Calculated properties

Formula & Case & Method & Remark & Ti 2p3/2 core-level shift with respect to the substrate line [eV] & ΔBE_initial(Ti 2p3/2) vs. substrate peak [eV] & Final-state (screening) contribution to the Ti 2p3/2 binding energy shift from the substrate line [eV] \\
\hline
bare TiN(100) & surface Ti atom (bonded to 5 N, and to Cl of the adsorbate; level with the adsorbate-free surface's top heavy atom; one of 4 alike) beside intact adsorbed WCl5, coverage 0.86 per nm² & r2SCAN ΔSCF on r2SCAN+rVV10 geometries & its lab check passed, but had no case like this & 0.21 & 0.36 & -0.15 \\